First-principles data

(001) rock-salt cesium iodide surface, 15.3 Å slab
functional: PBEsol
ionisation energy: 5.48 eV
experiment: CsI (Pm-3m): ionisation energy 6.4 eV (photoemission threshold)

GaSe, sheet
functional: PBE
a-axis length: 3.817 Å
out-of-plane distance between the outermost atoms: 4.809 Å